Calculated properties

bixbyite indium(III) oxide, substitutional C on the In site, C2-symmetric In site, charge +1, C relaxed off the site, like an interstitial beside a vacancy
functional: PBEsol (partly with r2SCAN force constants) + T-matrix
remark: not checked against measurements; the defect's scattering is probably a little low; a charged defect's resonance can depend on the cell's size; rough, as an atom is too loosely held to be harmonic
frequency of the lowest phonon-scattering resonance, sharp or broad, determined from scattering phase shifts: 2.2 THz

zinc-blende silicon carbide, substitutional Ta on the C site, charge +3, Ta relaxed off the site, like an interstitial beside a vacancy
functional: r2SCAN + T-matrix
remark: not checked against measurements; the defect's scattering is probably a little low; a charged defect's resonance can depend on the cell's size
frequency of the lowest phonon-scattering resonance, sharp or broad, determined from scattering phase shifts: 3.4 THz

carbon in #227, substitutional Ir impurity, charge -1
functional: PBEsol (partly with r2SCAN force constants) + T-matrix
remark: not checked against measurements; from a small supercell, whose images affect the defect strongly; the force constants are rough
frequency of the lowest phonon-scattering resonance, sharp or broad, determined from scattering phase shifts: 4.6 THz

aluminum nitride, substitutional Cr on the Al site, charge -1, 4 unpaired electrons
functional: PBEsol (partly with r2SCAN force constants) + T-matrix
remark: not checked against measurements; the defect's scattering is probably a little low; a charged defect's resonance can depend on the cell's size; leaves out scattering by the defect's spin or reorientation; sensitive to a small gap between the defect's levels
frequency of the lowest phonon-scattering resonance, sharp or broad, determined from scattering phase shifts: 3.1 THz

indium gallium zinc oxide in #160, substitutional Ir on the Zn site, ordered model, charge +3
functional: PBEsol (partly with r2SCAN force constants) + T-matrix
remark: not checked against measurements; the defect's scattering is probably a little low; a charged defect's resonance can depend on the cell's size; the real, disordered material conducts heat much less well
frequency of the lowest phonon-scattering resonance, sharp or broad, determined from scattering phase shifts: 2.3 THz